DFT results

formula	space group	theory	result
MgCdS2	P3m1, no. 156	AM05	computed band gap 2.0 eV
Ba2SrBi2	P-3m1, no. 164	vdW-DF2	formation energy per atom -1.0 eV/atom